Calculated properties

TASK on r2SCAN geometries predicts that Si3Ge (space group P-4m2) with 12.5% of the Ge atoms replaced by B (1.5×10²¹ cm⁻³) (ordered alloy, periodic array of neutral dopants, at the undoped r2SCAN lattice, no spin-orbit coupling) (remark: not checked against measurements) has a ratio of free-hole concentration to dopant concentration of 1. r²SCAN gives SiGe (F-43m) with Ga on 3.12% of the Si sites (7.3×10²⁰ cm⁻³) (ordered alloy, periodic array of neutral dopants, at the undoped r2SCAN lattice, no spin-orbit coupling) (remark: not checked against measurements) a ratio of free-hole concentration to dopant concentration of 1. LAK on r2SCAN+rVV10 geometries predicts that 2H-phase MoSe2 (P63/mmc) with 6.25% substitution of As for Se (dopant density 2.0×10²¹ cm⁻³) (bulk layered crystal, periodic array of neutral dopants, at the undoped r2SCAN+rVV10 lattice, no spin-orbit coupling) (remark: not checked against measurements) has a ratio of free-hole concentration to dopant concentration of 1. HSE06 on r2SCAN geometries predicts that Si3Ge (space group P-4m2) with 4.17% of the Si atoms replaced by Al (1.5×10²¹ cm⁻³) (ordered alloy, periodic array of neutral dopants, site beside 2 Si and 2 Ge, at the undoped r2SCAN lattice, site symmetry mm2, no spin-orbit coupling) (remark: not checked against measurements; another form is close in energy, and other methods may prefer it) has a ratio of free-hole concentration to dopant concentration of 1. TASK on r2SCAN geometries predicts that 3C-SiC (F-43m) with Al on 1.56% of the Si sites (7.6×10²⁰ cm⁻³) (periodic array of neutral dopants, at the undoped r2SCAN lattice, no spin-orbit coupling) (remark: not checked against measurements) has a ratio of free-hole concentration to dopant concentration of 1. TASK on r2SCAN geometries gives SiGe (F-43m) with Tl replacing 1.56% of the Ge atoms (3.7×10²⁰ cm⁻³) (ordered alloy phase, periodic dopants in the neutral charge state, undoped r2SCAN lattice vectors, spin-orbit effects omitted) (remark: not checked against measurements) a ratio of free-hole concentration to dopant concentration of 1. HSE06 on r2SCAN geometries gives substitutional Si_(1−x)Ga_x (Fd-3m, x = 3.12%, [Ga] = 1.5×10²¹ cm⁻³) (periodic array of neutral dopants, at the undoped r2SCAN lattice, no spin-orbit coupling) (remark: not checked against measurements) a ratio of free-hole concentration to dopant concentration of 1 and a calculated intrinsic band gap of the host material of 1.142 eV. TASK on r2SCAN geometries predicts that InP (space group F-43m) doped with Be to 1.2×10²¹ cm⁻³ (6.25% substitution of In) (periodic array of neutral dopants, at the undoped r2SCAN+rVV10 lattice, no spin-orbit coupling) (remark: not checked against measurements) has a ratio of free-hole concentration to dopant concentration of 1.